{"formula": "hafnium on the silicon site near the interface of o-Hf₀.₅Zr₀.₅O₂(100) on a-SiO₂", "case": "a-SiO₂ side, 1.0 Å from interface 2, site with 5 O nearest neighbors", "xc": "HISS", "remark": "one site in one model; shallow levels aren't counted", "preferred charge state with E_F at the top of the valence band of orthorhombic Hf₀.₅Zr₀.₅O₂ [e]": 2, "preferred charge state with E_F at the bottom of the conduction band of orthorhombic Hf₀.₅Zr₀.₅O₂ [e]": 0.00}